First-principles data

## LiAlSe2 (space group #122)
GGA-PBEsol results
E_form: -1.05 eV atom⁻¹

## Hf6VCrMn8 (space group I4/mmm)
r2SCAN meta-GGA results
remark: doubtful
cell volume per atom: 16.1 Å^3/atom

## Li3AgI4 (space group Amm2)
PET-OMat-S (machine-learned potential) results
cell volume per atom: 34.1 Å^3/atom

## MgLaPtIn3 (space group #51)
rMS-RPBEl results
DOS within ~0.4 eV of E_F: 0.357 states/eV per atom

## CH4N2O (space group #18), external pressure of 1 GPa
PET-MAD-S 1.6+D3(BJ) (machine-learned potential) results
remark: without LO-TO splitting
highest Γ-point phonon frequency: 3605 1/cm

## CrNi12Sn3 (space group #123)
optPBE-vdW results
remark: doubtful: it includes the strain energy of another functional's geometry
E_form: -0.09 eV atom⁻¹

## V3NbAl2N2 (space group #156), biaxially strained by +3% in the (11-20) plane
r2SCAN meta-GGA results
perpendicular strain ε_⊥ along the (11-20) normal: -1.846 %

## Y4Rh2Co2BC (space group #139), uniaxially strained by -1.5% along [001]
TM results
DOS within ~0.2 eV of E_F: 0.568 states/eV per atom
near-E_F spin polarization: -15.35 %
largest local spin magnetic moment μ_spin: 0.674 Bohr magnetons

## Ga2AlB2N5 (space group #160), external pressure of 6 GPa
HSE06 hybrid DFT results
calculated E_g: 4.01 eV

## Ru8Co (space group I4/mmm)
GAM results
net spin moment: 1.00 Bohr magnetons per atom

## PbIn2SnO6 (space group #148), external pressure of 3 GPa
HSE06 hybrid DFT results
remark: doubtful
harmonic mean of the directional hole effective masses: 1.425 m0

## Nb2MnFeIr2Al2 (space group #115), biaxially strained by +0.75% in the (001) plane
MS1 results
DOS within ~0.2 eV of E_F: 0.193 states/eV per atom
near-E_F spin polarization: 85.89 %
largest local spin magnetic moment μ_spin: 1.367 Bohr magnetons
strain energy: 1.739 meV per atom
direction-averaged in-plane stress σ_ip (positive for tension): 2.730 GPa